First-principles data

At the DFT-r2SCAN level, ScZrCuZn (F$\bar{4}$3m) shows a states at the Fermi level of 0.70 per eV per atom.